## single W adatom on Ru(0001) with Sn in a quarter of its top layer
PBEsol results
remark: the added element's arrangement is assumed
energy change upon incorporation by exchange with a surface atom: -2.273 eV

## single Mo adatom on W(110) with Sb in a quarter of its top layer
r²SCAN+rVV10 results
remark: the adatom is metastable, as it's lower once it enters or rearranges the surface; the added element's arrangement is assumed
energy change upon incorporation by exchange with a surface atom: -3.108 eV

## single Ru adatom on Cu(111) with Mg in a quarter of its top layer
r²SCAN+rVV10 results
remark: functionals disagree on its spin; the added element's arrangement is assumed
energy change upon incorporation by exchange with a surface atom: -1.087 eV

## Ir self-adatom on Ir(111) with 25 at.% In in the outermost layer
r²SCAN+rVV10 results
remark: the added element's arrangement is assumed
energy change upon incorporation by exchange with a surface atom: -2.070 eV